Calculated properties

Within LDA, ScY$_2$Ga$_2$N$_5$ (space group #160) is found to have an electron effective mass of 0.21 electron masses.
AsSeBr (space group #156) was studied in PBEsol+D3+SOC, where its electron effective mass equals 0.53 electron masses.
ScVO4 (space group Cmcm) was studied in vdW-DF3-opt1, where its electron effective mass equals 1.10 electron masses.
Within HISS+SOC, Cu$_2$CdTiS$_2$Se$_2$ (space group #5) is found to have an electron effective mass of 0.85 electron masses.